formula	symmetry	functional	V/N [Å3/atom]
CdHg3Se3Te	Cm	Stillinger-Weber (force field)	29